Computed values

Task: estimate the r²SCAN+rVV10 result for the etch step (*N)2(*NH)Si(OH) + HF(g) + NH3(g) → (*N)(*NH)SiF(OH) + *NH + NH3(g) (HF breaking the Si-N back bond (to *N), with NH3 as the proton's relay) on β-Si3N4(0001) with a mixed termination of 6.0 OH nm⁻² and 6.0 NH nm⁻² (cell area 1.50 nm²) (remark: not checked against measurements; a proton is already shared or passed in the adsorbed state; the surface is metastable, as it has a lower form).
Answer: co-adsorption energy of both molecules before reaction (negative if bound) -1.58 eV